Calculated properties

| crystal | symmetry | system | theory | remark | calculated smallest direct gap [eV] | measured |
|---|---|---|---|---|---|---|
| Sr2Pb | Pnma | at the lattice parameters of Sr2Sn | SCAN | doubtful: the gap is so narrow that the bands may be crossed or inverted | 0.101 | - |
| NaTaN2 | R-3m | (11-20)-plane biaxial strain: -1.6% | HSE06@PBE | - | 3.017 | - |
| BaMg2Sb2 | P-3m1 | +1.6% biaxial strain in the (0001) plane | PBE+D3 | - | 1.319 | - |
| 3C-SiC | F-43m | +1% uniaxial strain along [001] | GW (G₀W₀@PBE) | - | 5.597 | unstrained SiC (3C, F-43m): smallest direct gap 6.0 eV (298 K) |